MnPdCu₄ (F4̄3m, #216), neutral Mn_Pd, 24 atoms per supercell; r²SCAN; DOS within ~0.4 eV of E_F: 0.426 states/eV per atom; spin polarization P close to the Fermi level: -21.48 %; total spin magnetic moment of the cell: 22.57 μ_B; largest single-site spin moment (m_max): 4.297 μ_B